Calculated properties

Compound  Symmetry  System  Theory  Remark  Result
Ta2Al  I41/amd  neutral N interstitial, 24-atom cell  r2SCAN+SOC  -  density of states N(E) averaged over approximately E_F ± 0.4 eV 0.476 states/eV per atom
Mg₄La₂PtAg  Amm2  -  EV93  -  density of states N(E) averaged over approximately E_F ± 0.4 eV 0.606 states/eV per atom
Ru (ruthenium metal)  -  substitutional vanadium impurity, 2.78% V  HSE06  -  density of states N(E) averaged over approximately E_F ± 0.4 eV 0.629 states/eV per atom
SrIrIn2Ga2  Pmma  -  HSE06  -  density of states N(E) averaged over approximately E_F ± 0.4 eV 0.236 states/eV per atom
Mg2Pt9Ga  P4/mmm  neutral Pt vacancy (site 1 of 4), 24-atom cell  PBEsol  -  density of states N(E) averaged over approximately E_F ± 0.4 eV 0.746 states/eV per atom
HfZr₂TaN₄  P3m1  neutral Ta-site vacancy (VTa), 32-atom cell  PBEsol  -  density of states N(E) averaged over approximately E_F ± 0.4 eV 0.303 states/eV per atom
ZrCo₂Zn  P4/mmm  neutral Zr-on-Zn antisite (ZrZn), 32-atom cell  HISS  -  density of states N(E) averaged over approximately E_F ± 0.4 eV 0.197 states/eV per atom
MgMnP  P4/nmm  Sn incorporated on the Mg sublattice (SnMg), 1 in 8  LDA  -  density of states N(E) averaged over approximately E_F ± 0.4 eV 0.691 states/eV per atom; spin polarization near the Fermi level -11.92 %; total spin moment per cell 16.18 μB; maximum spin magnetic moment on a single atom 2.157 μB
Sn2S3Te  Pm  Ge substituting for Sn (site 2 of 4), 1 in 8  r2SCAN+rVV10  -  density of states N(E) averaged over approximately E_F ± 0.4 eV 0.170 states/eV per atom
Ba₂CaTaO₆  C2/m  neutral Ba-site vacancy (VBa), 30-atom cell  TM  -  density of states N(E) averaged over approximately E_F ± 0.4 eV 0.924 states/eV per atom
Au₂Ag₃Pd₅Sn₂  Cm  -  HSE06  -  density of states N(E) averaged over approximately E_F ± 0.4 eV 0.279 states/eV per atom
Mg₁₄InSn  P4/mmm  neutral Mg-site vacancy (VMg) (site 3 of 5), 32-atom cell  r2SCAN  -  density of states N(E) averaged over approximately E_F ± 0.4 eV 0.384 states/eV per atom
Sn2TaSe6  R-3  -  r2SCAN+D3(BJ)  -  density of states N(E) averaged over approximately E_F ± 0.4 eV 0.252 states/eV per atom
Hf4VS9Te  P3m1  neutral S vacancy (site 2 of 9), 45-atom cell  HSE06+D3(BJ)  -  density of states N(E) averaged over approximately E_F ± 0.4 eV 0.167 states/eV per atom; spin polarization near the Fermi level 35.39 %; total spin moment per cell 6.309 μB; maximum spin magnetic moment on a single atom 1.747 μB
Ti₂NbRu₆Al₃  P3̄m1  neutral Nb-on-Ru antisite (NbRu) (next to 4 Al, 3 Nb and 1 Ti), 36-atom cell  r2SCAN  -  density of states N(E) averaged over approximately E_F ± 0.4 eV 0.523 states/eV per atom
SnGe₅C₂  Cm  Al incorporated on the C sublattice (AlC) (next to 2 Ge and 2 Sn), 1 in 8  HISS  -  density of states N(E) averaged over approximately E_F ± 0.4 eV 0.124 states/eV per atom
T′-La-438  -  -  r2SCAN  -  density of states N(E) averaged over approximately E_F ± 0.4 eV 0.192 states/eV per atom; spin polarization near the Fermi level -31.04 %; maximum spin magnetic moment on a single atom 0.740 μB
Ba2Mg4Sn3Sb  P-4m2  Si substituting for Sb, 1 in 4  r2SCAN  doubtful  density of states N(E) averaged over approximately E_F ± 0.4 eV 0.241 states/eV per atom
La3Cu4P4  Immm  neutral C interstitial, 33-atom cell  HISS  -  density of states N(E) averaged over approximately E_F ± 0.4 eV 0.218 states/eV per atom
LaCo₂SiP  I4mm  C incorporated on the P sublattice (CP), 1 in 5  HSE06  -  density of states N(E) averaged over approximately E_F ± 0.4 eV 0.207 states/eV per atom; spin polarization near the Fermi level 45.70 %; total spin moment per cell 14.79 μB; maximum spin magnetic moment on a single atom 1.703 μB
PdNi2Ag3In9  P3m1  Zn substituting for Ag (site 3 of 3), 1 in 9  PBEsol  -  density of states N(E) averaged over approximately E_F ± 0.4 eV 0.318 states/eV per atom
Ru₃Rh₄Co₇  P3m1  Cu incorporated on the Rh sublattice (CuRh) (site 4 of 4), 8.33% Cu  r2SCAN+rVV10  -  density of states N(E) averaged over approximately E_F ± 0.4 eV 0.998 states/eV per atom; spin polarization near the Fermi level -19.51 %; total spin moment per cell 40.62 μB; maximum spin magnetic moment on a single atom 2.035 μB
YPdAl5  P4/mmm  neutral Al vacancy (12-fold site), 28-atom cell  r2SCAN  -  density of states N(E) averaged over approximately E_F ± 0.4 eV 0.262 states/eV per atom
La₂PtPd₅  Pbam  neutral La-on-Pd antisite (LaPd) (site 3 of 3), 32-atom cell  HSE06  -  density of states N(E) averaged over approximately E_F ± 0.4 eV 0.197 states/eV per atom
Hf₅Zn  Cmmm  Zr incorporated on the Hf sublattice (ZrHf) (site 1 of 3), 1 in 30  PBEsol  -  density of states N(E) averaged over approximately E_F ± 0.4 eV 1.014 states/eV per atom
Sc4PAsBi2  P2/m  neutral Bi-on-P antisite, 32-atom cell  r2SCAN  -  density of states N(E) averaged over approximately E_F ± 0.4 eV 0.257 states/eV per atom
YIrAl₄Si₂  P4/mmm  -  r2SCAN+rVV10  -  density of states N(E) averaged over approximately E_F ± 0.4 eV 0.276 states/eV per atom
BaTiBi₃  P6₃/mmc  Sr incorporated on the Ba sublattice (SrBa), 1 in 6  BEEF-vdW  -  density of states N(E) averaged over approximately E_F ± 0.4 eV 0.658 states/eV per atom
Ta₂V₃Sn  P6₃/mmc  Ga incorporated on the Sn sublattice (Ga_Sn), 25% Ga  HSEsol  -  density of states N(E) averaged over approximately E_F ± 0.4 eV 0.825 states/eV per atom
Ti₂AlC MAX phase  P6₃/mmc  Sb incorporated on the Ti sublattice (SbTi), 1 in 16  r2SCAN  -  density of states N(E) averaged over approximately E_F ± 0.4 eV 0.377 states/eV per atom
AgAl₇  Fm3̄m  Li incorporated on the Ag sublattice (LiAg), 1 in 4  r2SCAN  -  density of states N(E) averaged over approximately E_F ± 0.4 eV 0.334 states/eV per atom
Ti₂NAs  P6₃/mmc  neutral Ti-site vacancy (VTi), 32-atom cell  HSE06  -  density of states N(E) averaged over approximately E_F ± 0.4 eV 0.320 states/eV per atom